| crystal | system | theory | remark | result |
|---|---|---|---|---|
| three-coordinated Si defect (2 × Si, 1 × O neighbors) near the interface of Si(001) with a SiO2/HfO2 stack, SiO2 next to the Si | 0.5 Å into the Si from interface 4, the lower (001) face of Si against SiO2, total charge 0, reaction: among the atoms of Si-H + HF, a step that breaks Si-H, O-H and Hf-F and forms Si-F, Hf-H and H-H | r²SCAN | one path at one site in one model; a more direct path may be much lower; not checked against measurements | transition state (TS) energy with the non-interacting neutral passivated defect and HF gas molecule as the reference 1.07 eV |
| Si-centred dangling bond with O₂Si back-bonds near the interface of SiO2 on Si(001), model #2 | 0.9 Å into the amorphous SiO2 from interface 1, total charge 0, reaction: Si-H + HF → Si-F + H2 | r²SCAN | one path at one site in one model; not checked against measurements | transition state (TS) energy with the non-interacting neutral passivated defect and HF gas molecule as the reference 1.10 eV; FS energy vs. lone neutral passivated center and HF(g) -1.50 eV; reaction energy ΔEr with non-interacting reactants and non-interacting products -1.47 eV |
| Si4O5N2 layer on Si(001) | Si dangling bond (backed by three Si, a centre of the Pb family) near the interface, 0.9 Å into the Si from interface 1, total charge 0, reaction: Si-H + HF → Si-F + H2 | r²SCAN+rVV10 | one path at one site in one model; not checked against measurements | transition state (TS) energy with the non-interacting neutral passivated defect and HF gas molecule as the reference 1.65 eV; FS energy vs. lone neutral passivated center and HF(g) -0.29 eV; reaction energy ΔEr with non-interacting reactants and non-interacting products -0.80 eV |
| N3≡Al• dangling bond near the Si3N4/polar Al0.25Ga0.75N interfaces | 0.7 Å into the Al0.25Ga0.75N from interface 1, the metal face, (0001), of Al0.25Ga0.75N against Si3N4, total charge 0, reaction: among the atoms of Al-H + HF, a step that breaks Al-H and N-H and forms H-H | HISS | one path at one site in one model; a more direct path may be much lower; not checked against measurements | transition state (TS) energy with the non-interacting neutral passivated defect and HF gas molecule as the reference -0.23 eV |
| an As dangling bond (backed by one As, one Ga and one In) near the interface of Al2O3 on As-terminated In0.5Ga0.5As(001) | 1.3 Å into the In0.5Ga0.5As from interface 1, the upper As-terminated (001) face of In0.5Ga0.5As against Al2O3, total charge 0, reaction: As-H + HF → As-F + H2 | r²SCAN | one path at one site in one model; an end point may not be fully relaxed; more than one step, with one saddle converged; not checked against measurements | transition state (TS) energy with the non-interacting neutral passivated defect and HF gas molecule as the reference 1.20 eV |
| near-interface Ga dangling bond backed by three N, SiO2 on the polar faces of GaN | 0.7 Å into the GaN from interface 1, the Ga face, (0001), of GaN against SiO2, total charge 0, reaction: Ga-H + HF → Ga-F + H2 | RPBE | one path at one site in one model; the H2 is bound to the site; an end point may not be fully relaxed; more than one step, with one saddle converged; not checked against measurements | transition state (TS) energy with the non-interacting neutral passivated defect and HF gas molecule as the reference 0.61 eV |
| SiO2 layer on Si0.75Ge0.25(001) strained to match silicon in-plane | Si dangling bond (backed by two Si and one Ge, a model of the Pb1 centre) near the interface, 1.0 Å into the Si0.75Ge0.25 from interface 1, total charge 0, reaction: Si-H + HF → Si-F + H2 | r²SCAN+rVV10 | one path at one site in one model; not checked against measurements | transition state (TS) energy with the non-interacting neutral passivated defect and HF gas molecule as the reference 1.25 eV; reaction energy ΔEr with non-interacting reactants and non-interacting products -0.90 eV |